First-principles data

## C_Si substitutional defect near the SiO2-on-4H-SiC polar-face interfaces (model 3), in 4H-SiC, 1.6 Å from C-face SiO2/4H-SiC(000-1) interface 2, site coordinated by 4 C
HSE06 results
remark: one site in one model; this method missed its lab check
isotropic C-13 hyperfine coupling of the atom with the largest spin density, charge state +1: 18.1 MHz